Sc2S3 [P-3m1] by r2SCAN+rVV10 => energy spacing of the two uppermost valence bands 0.15 eV
ReCa2NaN4 [Pmn21] by DFT (r2SCAN) => energy spacing of the two uppermost valence bands 0.00 eV
Tl4GeSiS6 [P1] by r2SCAN+rVV10 => energy spacing of the two uppermost valence bands 0.03 eV
Rh4La4O11 [Pm] by DFT (r2SCAN) => energy spacing of the two uppermost valence bands 0.25 eV